formula; symmetry; case; theory; remark; result
W(110) (clean surface); -; "Cl atom (in Cl3MoO; bonded to Mo, and to W of the surface) of the adsorbed product of the step MoOCl4 → MoOCl3* + Cl*, adsorbed at an areal density of 0.88/nm²"; PBEsol ΔSCF on r²SCAN+rVV10 geometries; "its lab check passed, but had no case like this; not fully relaxed in its magnetic state; the product may have lower forms"; Cl 2p3/2 BE (vs. EF, one-point calibration to experiment) 198.77 eV
the gas-phase reaction ZnMe(OiPr) → ZnMe + OiPr; -; -; a collision-limit estimate on PBE0-D3(BJ); not checked against measurements; "upper-limit estimate of log10(k∞ / s⁻¹) at T = 200 °C -20.5; upper-limit estimate of log10(k∞ / s⁻¹) at T = 300 °C -13.7; upper-limit estimate of log10(k∞ / s⁻¹) at T = 400 °C -8.9"
alpha-quartz silicon dioxide; No. 154; (Oᵢ–Oᵢ) defect complex, charge 0, spin 1, about C1 symmetry, nucleus: O with 2 Si at 1.62 to 1.63 Å, 3.48 Å from the atom with the most spin; DD-PBE0 on HSE06 geometries; -; "¹⁷O A_iso -1.94 MHz; ¹⁷O axial hyperfine parameter b with A∥ = a + 2b -1.22 MHz; CQ(¹⁷O) -5.92 MHz; Voronoi atomic spin population ρ 0.010 electrons"
gas-phase reaction Pd(dmap)2 + H2O → Pd(OH)(dmap) + Hdmap; -; dmap: 1-dimethylamino-2-propoxo; ωB97M-V//PBE0-D3(BJ); not checked against measurements; "enthalpy change of the reaction at 298 K 169.9 kJ/mol; ΔrG (298 K, 1 bar) 148 kJ/mol; ΔrG (500 K, 1 bar) 133 kJ/mol; ΔrG (700 K, 1 bar) 117 kJ/mol"
a-In₂O₃; -; "In atom (bonded to 6 O; 3.40 Å from the defect) at interstitial H (charge -1; as H on metal; nearest metals In at 1.8 Å, In at 2.0 Å, In at 2.2 Å, In at 3.0 Å and In at 3.4 Å)"; r²SCAN; "not checked against measurements; a learned potential made the glass; usually not the lowest form at this charge; includes a lasting rearrangement of the glass; without the cell's charged background, about 0.2 eV higher per unit of positive charge; with the core hole its sign may differ"; "initial-state ΔBE(In 1s) vs. the In mean in the defect-free film -0.26 eV; initial-state indium 1s core-electron binding energy minus that of the same atom without the defect -0.09 eV"
initially bare C-type (bixbyite) Y₂O₃(111) after HF adsorption to a surface coverage of 4.6 per square nanometer; -; 1.94 nm^2 surface supercell; r²SCAN+rVV10; a rebuilt layer, which a real surface needn't reach; "⟨q_Bader⟩ before modification, surface Y sites taking up 1 added F 2.20 e; mean net atomic charge (Bader) after modification, surface Y with 1 added F neighbours 2.25 e; mean interatomic distance, prior to modification, along the Y–O back bonds that stay intact, for surface Y binding 1 added F 2.276 Å; post-modification average Y–O back-bond distance (unbroken bonds) at surface Y sites with 1 added F 2.341 Å"
SiH₃SiH₂(ads) → SiH₃(ads) + SiH₂(ads) on Si-terminated t-MoSi₂(112); -; -; RPBE//rev-vdW-DF2; -; barrier height from the adsorbed reactant to the transition state 0.70 eV
diamond cubic elemental silicon; No. 227; (Pt_{Si}–Naᵢ) defect complex, spin-polarized, total moment 0 μB at charge state +1 and 1 μB at charge state 0; HSE; "the spin is unsure; such values missed their lab check"; 0 K emission peak width (FWHM) for capture of a CBM electron by the +1 charge state 0.12 eV
zinc-blende InP; F-43m; Cl on P's site; HSE; a further charge may be stable; "most positive stable charge state 2 e; minimum stable charge state 0.00 e"
NO* + * → N* + O* on Si-terminated tetragonal WSi₂(112), with * a surface site; -; -; harmonic transition-state theory on rev-vdW-DF2; "this method missed its lab check on barriers; the surface itself rearranges"; "log10(k1/s⁻¹), forward step, T = 200 °C 11.3; log10(k1/s⁻¹), forward step, T = 300 °C 11.7; log10(k1/s⁻¹), forward step, T = 400 °C 11.9; log10 kb (s⁻¹ per site, unit coverages) at 300 °C -11.4"
the reaction cyclo[CH2CH2CH2CHCHCH]* → chd* + H* on Ir(111); -; chd: 1,3-cyclohexadiene; r²SCAN+rVV10//rev-vdW-DF2; not checked against measurements; ΔE of reaction with adsorbates at infinite separation -0.31 eV
gaseous Ti(NMe2)3(OAc); -; -; PBE0-D3(BJ); -; "magnitude of the dipole moment 0.51 D; HOMO energy level -6.02 eV; computed frontier orbital energy gap 5.32 eV; zero-point energy (ZPE) 779.5 kJ/mol; S⦵(298 K) 616 J/(mol K); calculated harmonic wavenumber of the strongest IR absorption band 2972 cm⁻¹"